DFT results

Crystal	Space group	Case	Method	Remark	Result
Ti4Mo4C3N5	P3m1	W substituting for Mo (site 2 of 4), 25% W	rVV10	-	D(E) averaged from about 0.4 eV below to about 0.4 eV above EF 0.513 states/eV per atom
Nb2CN	P3m1	W substituting for Nb (site 3 of 4), 25% W	r2SCAN	-	D(E) averaged from about 0.4 eV below to about 0.4 eV above EF 0.379 states/eV per atom
IrNiCu2Al4	Cmm2, #35	-	LDA	-	D(E) averaged from about 0.4 eV below to about 0.4 eV above EF 0.285 states/eV per atom
LiBa2Fe2N3	C2/c, #15	N-site O (6-fold site), 1 in 12	HLE17	doubtful	D(E) averaged from about 0.4 eV below to about 0.4 eV above EF 0.238 states/eV per atom; near-EF spin polarization 11.56 %; total magnetization of the cell 0.995 Bohr magnetons; largest on-site spin moment 2.750 Bohr magnetons